{"formula": "Cu2TiTe3", "sg": "No. 12", "case": "wavelength: 633, thickness: 10", "xc": "PBEsol", "remark": "only rough, in a semimetal", "ratio of the second-largest to the largest principal plasma energy": 0.49}
{"formula": "CaAlGeH", "sg": "No. 129", "xc": "r²SCAN", "volume [Å³/atom]": 17}
{"formula": "MgCd2Te3", "sg": "No. 44", "xc": "HSE06", "computed lowest direct bandgap [eV]": 2.07, "computed fundamental gap including spin–orbit effects [eV]": 1.77, "ρ [g/cm3]": 5.02, "decomposition energy ΔEd (compound minus competing phases) [meV/atom]": 3}
{"formula": "ThGeTe", "sg": "No. 139", "xc": "r2SCAN+rVV10", "net magnetization [Bohr magnetons per atom]": 0.0}
{"formula": "Sc4In2O", "sg": "I4/mmm", "xc": "Boltzmann equation in r2SCAN", "off-diagonal share of the lattice thermal conductivity at 300 K from r2SCAN Boltzmann transport [%]": 2.08, "mean relative phonon linewidth at 300 K (BTE, r2SCAN) [%]": 1.68}
{"formula": "Sc2SnTe4", "sg": "No. 12", "xc": "r²SCAN", "bulk modulus K [GPa]": 33}
{"formula": "YCoGe", "sg": "No. 62", "xc": "r2SCAN+DMFT at 600 K with a fixed double counting", "remark": "with mostly assumed scattering", "κe(600 K) from paramagnetic DMFT [W/mK]": 11.2}
{"formula": "TmCo4B", "sg": "P6/mmm", "xc": "r²SCAN", "formation energy [eV per atom]": -0.3}
{"formula": "Y3Al", "sg": "No. 194", "xc": "r2SCAN, for the best-conducting or the mean polarisation", "remark": "above a zero of ε1 at 0.83 eV that is too damped to count", "lowest plasmon energy for the most conductive or the average polarisation [eV]": 12.57}
{"formula": "Pb5Bi2Te8", "sg": "No. 164", "xc": "HSE06", "computed lowest direct bandgap [eV]": 0.95}
{"formula": "(010)-oriented Sr4Cu2O7 surface", "sg": "No. 65", "xc": "r2SCAN+rVV10", "E_surf [J/m2]": 0.8}
{"formula": "Sr3InP3", "sg": "No. 62", "xc": "phonons at Γ and the response to a field (r2SCAN+rVV10)", "zero-frequency dielectric constant ε(0) given to AMSET": 15.9, "effective polar-optical-phonon (POP) energy [meV]": 30}